DFT results

the aqueous cleavage of the In-O bond of In(OH)2(H2O)-OZn(OH)(H2O)2 (a cluster model of an oxide of In, Ga, Zn or Sn, such as IGZO or ITO) by water (model with 3 extra explicit waters, bond hydrolysis in pure water) was studied in LC-ωPBE-D3(BJ)/SMD//B3LYP-D4 (remark: this method missed its lab check; the change with temperature is unreliable; the metal has fewer neighbors than in many solids, so may react far more easily than its film; the metal may hold too few waters; ωB97M-V's barriers on metals are below measured ones; forms with a further bridge, which can be much lower, were left out), where its log10 of the Eyring rate per bond in s⁻¹ (80 °C, in pure water) equals 7.3 and its log10 of the Eyring rate per bond in s⁻¹ (160 °C, in pure water) equals 6.7. Zn-O bond cleavage in Zn(OH)(H2O)2-OIn(OH)2(H2O) (a cluster model for In, Ga, Zn or Sn oxides such as IGZO or ITO) by aqueous HF (3 additional explicit H₂O, etchant at 1 mol L⁻¹, path starting with binding of the new group at the metal center) was studied in r2SCAN-D4/SMD//B3LYP-D4 (remark: this method missed its lab check; the change with temperature is unreliable; the metal has fewer neighbors than in many solids, so may react far more easily than its film; the metal may hold too few waters; ωB97M-V's barriers on metals are below measured ones; forms with a further bridge, which can be much lower, were left out), where its log10 of the Eyring rate per bond in s⁻¹ (80 °C, 1 mol/L of etchant) equals 7.4. Si-N bond breaking in silicon nitride (modeled by the cluster Si(NH2)(OH)2-NH2) by an aqueous F⁻/NH4⁺ etchant (reactants plus 3 explicit H2O, preformed etchant complex conc. 1 M, associative mechanism) was studied in ωB97M-V/C-PCM//B3LYP-D4 (remark: this method missed its lab check; the change with temperature is unreliable; ωB97M-V's Si-N barriers are far below those from measured etch rates), where its log10 of the Eyring rate per bond in s⁻¹ (80 °C, 1 mol/L of preassociated etchant) equals 4.3. OH⁻-induced Si–Si cleavage of Si(OH)3-SiH2F in water (cluster model for Si) (associative pathway, 3 additional explicit waters, etchant concentration 1 mol/L) was studied in r2SCAN-D4/SMD//B3LYP-D4 (remark: this method missed its lab check; the change with temperature is unreliable), where its log10 of the Eyring rate per bond in s⁻¹ (80 °C, 1 mol/L of etchant) equals 5.0. Within PBE0-D3(BJ)/SMD//B3LYP-D4, the aqueous cleavage of the In-O bond of In(OH)F(H2O)-OIn(OH)2(H2O) (a cluster model of In2O3) by H2O2 (keeping its O-O bond) (3 further explicit waters, etchant at 1 mol/L, a path on which the metal first binds the new group) (remark: this method missed its lab check; the change with temperature is unreliable; the metal has fewer neighbors than in many solids, so may react far more easily than its film; the metal may hold too few waters; ωB97M-V's barriers on metals are below measured ones; forms with a further bridge, which can be much lower, were left out) is found to have a log10 of the Eyring rate per bond in s⁻¹ (80 °C, 1 mol/L of etchant) of 7.1. the aqueous cleavage of the Si-N bond of SiCl(OH)2-NHSiH3 (a cluster model of nitride with leftover Cl) by HF2⁻ with NH4⁺ (reactants plus 3 explicit H2O, preformed etchant complex conc. 1 M, associative mechanism) was studied in r2SCAN-D4/SMD//B3LYP-D4 (remark: this method missed its lab check; the change with temperature is unreliable; ωB97M-V's Si-N barriers are far below those from measured etch rates), where its log10 of the Eyring rate per bond in s⁻¹ (80 °C, 1 mol/L of preassociated etchant) equals 5.9. Within ωB97M-V/C-PCM//B3LYP-D4, the aqueous cleavage of the Si-O bond of Si-OH at a corner of the cage Si4O6, whose other corners bear H (a cluster model of SiO2) by HF (associative pathway, 3 additional explicit waters, etchant concentration 1 mol/L) (remark: this method missed its lab check; the change with temperature is unreliable) is found to have a log10 of the Eyring rate per bond in s⁻¹ (80 °C, 1 mol/L of etchant) of 3.8. the aqueous cleavage of the Si-O bond of SiF-O at a corner of the cube Si8O12, whose other corners bear H (a cluster model of SiO2) by HF (associative pathway, 3 additional explicit waters, etchant concentration 1 mol/L) was studied in r2SCAN-D4/SMD//B3LYP-D4 (remark: this method missed its lab check; the change with temperature is unreliable), where its log10 of the Eyring rate per bond in s⁻¹ (80 °C, 1 mol/L of etchant) equals 2.7. Within LC-ωPBE-D3(BJ)/SMD//B3LYP-D4, the aqueous cleavage of the Si-O bond of Si(CH3)(OH)2-OSi(OH)3 (a cluster model of a low-k organosilicate) by OH⁻ with N(CH3)4⁺ (3 further explicit waters, etchant at 1 mol/L, its parts already together, associative path) (remark: this method missed its lab check; the change with temperature is unreliable) is found to have a log10 of the Eyring rate per bond in s⁻¹ (80 °C, 1 mol/L of preassociated etchant) of 2.2. the aqueous reaction Si(NHSiH3)2(NH2)-NH2 + H2F3⁻ (Si–N scission, SiN_x cluster model) (associative pathway, 3 additional explicit waters, etchant concentration 1 mol/L) was studied in LC-ωPBE-D3(BJ)/SMD//B3LYP-D4 (remark: this method missed its lab check; the change with temperature is unreliable; another path, with a much lower barrier, may be taken instead; a deeper minimum may come first, from which it would be higher; ωB97M-V's Si-N barriers are far below those from measured etch rates), where its log10 of the Eyring rate per bond in s⁻¹ (80 °C, 1 mol/L of etchant) equals 9.0. Within PBE0-D3(BJ)/SMD//B3LYP-D4, the aqueous reaction Si(NHSiH3)(OH)2-NHSiH3 + HF2⁻ (Si–N scission, SiN_x cluster model) (associative pathway, 3 additional explicit waters, etchant concentration 1 mol/L) (remark: this method missed its lab check; ωB97M-V's Si-N barriers are far below those from measured etch rates) is found to have a log10 of the Eyring rate per bond in s⁻¹ (25 °C, 1 mol/L of etchant) of 2.9. Within PBE0-D3(BJ)/SMD//B3LYP-D4, the oxidation of the Si-Si linkage in SiH2(SiH3)-SiH3 (a molecular model of silicon) in aqueous media with H2O2 as the oxidant (2 additional explicit water molecules, 1 M etchant, stepwise oxidation) (remark: this method missed its lab check; the change with temperature is unreliable) is found to have a log10 of the Eyring rate per bond in s⁻¹ (80 °C, 1 mol/L of etchant) of -6.5. Within r2SCAN-D4/SMD//B3LYP-D4, the reaction of the F⁻ anion with Si(OH)2F–OSiH3 (model compound for SiO2) that cleaves the Si–O linkage in water (no further explicit waters, etchant at 1 mol/L, associative path) (remark: this method missed its lab check; the change with temperature is unreliable; with so few waters the barrier may be far off) is found to have a log10 of the Eyring rate per bond in s⁻¹ (80 °C, 1 mol/L of etchant) of 3.4. Within PBE0-D3(BJ)/SMD//B3LYP-D4, the aqueous cleavage of the Si-O bond of Si(OH)3-OB(OH)3⁻ (a cluster model of borosilicate glass) by HF2⁻ with NH4⁺ (reactants plus 3 explicit H2O, preformed etchant complex conc. 1 M, associative mechanism) (remark: this method missed its lab check; the change with temperature is unreliable) is found to have a log10 of the Eyring rate per bond in s⁻¹ (80 °C, 1 mol/L of preassociated etchant) of 4.4. the reaction of HF with the hafnium silicate model compound Hf(OH)3-OSi(OH)3 to break the Hf–O bond under aqueous conditions (3 additional explicit H₂O, etchant at 1 mol L⁻¹, path starting with binding of the new group at the metal center) was studied in PBE0-D3(BJ)/SMD//B3LYP-D4 (remark: this method missed its lab check; the change with temperature is unreliable; the metal has fewer neighbors than in many solids, so may react far more easily than its film; the metal may hold too few waters; ωB97M-V's barriers on metals are below measured ones; forms with a further bridge, which can be much lower, were left out), where its log10 of the Eyring rate per bond in s⁻¹ (80 °C, 1 mol/L of etchant) equals 3.8. Within LC-ωPBE-D3(BJ)/SMD//B3LYP-D4, the aqueous cleavage of the Sn-O bond of Sn(CH3)(OH)2-OSn(OH)2CH3 (a cluster model of a tin-oxo resist) by oxalic acid (3 additional explicit H₂O, etchant at 1 mol L⁻¹, path starting with binding of the new group at the metal center) (remark: this method missed its lab check; the change with temperature is unreliable; the metal has fewer neighbors than in many solids, so may react far more easily than its film; the metal may hold too few waters; ωB97M-V's barriers on metals are below measured ones; forms with a further bridge, which can be much lower, were left out) is found to have a log10 of the Eyring rate per bond in s⁻¹ (80 °C, 1 mol/L of etchant) of 8.0. the aqueous cleavage of the Si-O bond of Si(OH)2-O in the ring Si(OH)2O(SiH2O)3 (a cluster model of SiO2) by OH⁻ with N(CH3)4⁺ (reactants plus 3 explicit H2O, preformed etchant complex conc. 1 M, associative mechanism) was studied in PBE0-D3(BJ)/SMD//B3LYP-D4 (remark: this method missed its lab check; the change with temperature is unreliable), where its log10 of the Eyring rate per bond in s⁻¹ (80 °C, 1 mol/L of preassociated etchant) equals 4.2. the Si–Si cleavage step in silicon wet etching by aqueous HF with H3O⁺ (cluster model SiH2F-SiH3) (reactants plus 3 explicit H2O, preformed etchant complex conc. 1 M, associative mechanism) was studied in LC-ωPBE-D3(BJ)/SMD//B3LYP-D4 (remark: this method missed its lab check; the change with temperature is unreliable), where its log10 of the Eyring rate per bond in s⁻¹ (80 °C, 1 mol/L of preassociated etchant) equals -8.3. Within r2SCAN-D4/SMD//B3LYP-D4, the aqueous oxidation of the Si-Si bond of Si(SiH3)2F-SiH3 (a cluster model of silicon) by H2O2 with HF (3 further explicit waters, etchant at 1 mol/L, its parts already together, multistep oxidation) (remark: this method missed its lab check; the change with temperature is unreliable) is found to have a log10 of the Eyring rate per bond in s⁻¹ (80 °C, 1 mol/L of preassociated etchant) of 3.3. Within r2SCAN-D4/SMD//B3LYP-D4, the HF-facilitated splitting of the Si–N linkage of Si(NH2)3-NH2 (a molecular model of silicon nitride) by water in aqueous media (associative pathway, 3 additional explicit waters, etchant concentration 1 mol/L) (remark: this method missed its lab check; the change with temperature is unreliable; another of the molecules may react from a side branch more easily; ωB97M-V's Si-N barriers are far below those from measured etch rates) is found to have a log10 of the Eyring rate per bond in s⁻¹ (80 °C, 1 mol/L of etchant) of 6.8. Within ωB97M-V/C-PCM//B3LYP-D4, germanium Ge-Ge bond oxidation (aqueous, oxidizer H2O2, cluster model GeH2(GeH3)-GeH3) (oxidation in a single concerted step, etchant 1 M, no additional explicit water) (remark: this method missed its lab check; the change with temperature is unreliable; a closed shell was kept, though an open one is lower; B3LYP-D4 and ωB97M-V disagree, so the saddle may be misplaced; probably too high, as this functional overestimates saddles with a long O-O bond; ωB97M-V's barriers for Ge and SiGe are far above those from measured etch rates) is found to have a log10 of the Eyring rate per bond in s⁻¹ (80 °C, 1 mol/L of etchant) of -16.8. the oxidation in water of the germanium–hydrogen bond of GeH(GeH3)2-H, a cluster representing germanium, by Br2 (3 extra explicit waters, c(etchant) = 1 mol/L, oxidation in one step) was studied in LC-ωPBE-D3(BJ)/SMD//B3LYP-D4 (remark: this method missed its lab check; the change with temperature is unreliable; rough, as its top isn't a saddle; ωB97M-V's barriers for Ge and SiGe are far above those from measured etch rates), where its log10 of the Eyring rate per bond in s⁻¹ (80 °C, 1 mol/L of etchant) equals 7.7. Within ωB97M-V/C-PCM//B3LYP-D4, the H3O⁺-promoted hydrolysis of the Si–N bond of the Si3N4 model cluster SiF3-NHSiH3 in water (no further explicit waters, etchant at 1 mol/L, associative path) (remark: this method missed its lab check; the change with temperature is unreliable; with so few waters the barrier may be far off; ωB97M-V's Si-N barriers are far below those from measured etch rates) is found to have a log10 of the Eyring rate per bond in s⁻¹ (80 °C, 1 mol/L of etchant) of -1.1 and a log10 of the Eyring rate per bond in s⁻¹ (160 °C, 1 mol/L of etchant) of 1.7. OH⁻-induced Si–Si cleavage of Si(SiH3)3-SiH3 in water (cluster model for Si) (associative pathway, 3 additional explicit waters, etchant concentration 1 mol/L) was studied in ωB97M-V/C-PCM//B3LYP-D4 (remark: this method missed its lab check; the change with temperature is unreliable), where its log10 of the Eyring rate per bond in s⁻¹ (80 °C, 1 mol/L of etchant) equals 3.8. Within ωB97M-V/C-PCM//B3LYP-D4, the aqueous cleavage of the Ga-N bond of Ga(NH2)2(NH3)-NHGa(NH2)2(NH3) (a cluster model of GaN) by HF (3 further explicit waters, etchant at 1 mol/L, a path on which the metal first binds the new group) (remark: this method missed its lab check; the change with temperature is unreliable; the metal has fewer neighbors than in many solids, so may react far more easily than its film; the metal may hold too few waters; ωB97M-V's barriers on metals are below measured ones; forms with a further bridge, which can be much lower, were left out) is found to have a log10 of the Eyring rate per bond in s⁻¹ (80 °C, 1 mol/L of etchant) of 3.3. Within r2SCAN-D4/SMD//B3LYP-D4, solution-phase oxidation of the Si-Si linkage of Si(OH)3-Si(SiH3)(GeH3)2 (a molecular cluster representing SiGe) by CH3C(O)OOH in water (3 additional explicit water molecules, 1 M etchant, stepwise oxidation) (remark: this method missed its lab check; the change with temperature is unreliable) is found to have a log10 of the Eyring rate per bond in s⁻¹ (80 °C, 1 mol/L of etchant) of 1.4. Within r2SCAN-D4/SMD//B3LYP-D4, the Si–Si cleavage step in silicon wet etching by aqueous HF2⁻ with NH4⁺ (cluster model SiF3-SiH3) (reactants plus 3 explicit H2O, preformed etchant complex conc. 1 M, associative mechanism) (remark: this method missed its lab check; the change with temperature is unreliable) is found to have a log10 of the Eyring rate per bond in s⁻¹ (80 °C, 1 mol/L of preassociated etchant) of 4.9. the aqueous cleavage of the Si-O bond of Si(OH)3-OH by acid hydrolysis with H3O⁺ (2 further explicit waters, etchant at 1 mol/L, associative path) was studied in ωB97M-V/C-PCM//B3LYP-D4 (remark: this method missed its lab check; the change with temperature is unreliable; probably too high, as the hydronium must stay beside the bond), where its log10 of the Eyring rate per bond in s⁻¹ (80 °C, 1 mol/L of etchant) equals 3.6 and its log10 of the Eyring rate per bond in s⁻¹ (160 °C, 1 mol/L of etchant) equals 3.8. Within r2SCAN-D4/SMD//B3LYP-D4, aqueous-phase Si-N cleavage by HF + H3PO4 in Si(NH2)F2-N(SiH3)2 (SiN cluster model) (reactants plus 3 explicit H2O, preformed etchant complex conc. 1 M, associative mechanism) (remark: this method missed its lab check; the change with temperature is unreliable; another of the molecules may react from a side branch more easily; rough, as its top isn't a saddle; ωB97M-V's Si-N barriers are far below those from measured etch rates) is found to have a log10 of the Eyring rate per bond in s⁻¹ (80 °C, 1 mol/L of preassociated etchant) of 8.6 and a log10 of the Eyring rate per bond in s⁻¹ (160 °C, 1 mol/L of preassociated etchant) of 7.6. the aqueous oxidation of the SiF-Si back bond at a corner site of an H-capped Si10 cluster modelling silicon (111), by H2O2 with HF (3 additional explicit water molecules, 1 M preassociated etchant, stepwise oxidation) was studied in LC-ωPBE-D3(BJ)/SMD//B3LYP-D4 (remark: this method missed its lab check; the change with temperature is unreliable), where its log10 of the Eyring rate per bond in s⁻¹ (80 °C, 1 mol/L of preassociated etchant) equals -3.8. Within ωB97M-V/C-PCM//B3LYP-D4, the aqueous oxidation of the Si-Si bond of Si(OH)3-SiH2PH2 (a cluster model of phosphorus-doped silicon) by HO2⁻ (3 additional explicit water molecules, 1 M etchant, stepwise oxidation) (remark: this method missed its lab check; the change with temperature is unreliable) is found to have a log10 of the Eyring rate per bond in s⁻¹ (80 °C, 1 mol/L of etchant) of 7.6. Si–Si bond cleavage in SiF3-Si(SiH3)2GeH3 (SiGe cluster model) by H2O in aqueous solution (microsolvated by 3 additional waters, in pure water, associative channel) was studied in ωB97M-V/C-PCM//B3LYP-D4 (remark: this method missed its lab check; the change with temperature is unreliable), where its log10 of the Eyring rate per bond in s⁻¹ (80 °C, in pure water) equals -1.2 and its log10 of the Eyring rate per bond in s⁻¹ (160 °C, in pure water) equals -0.1.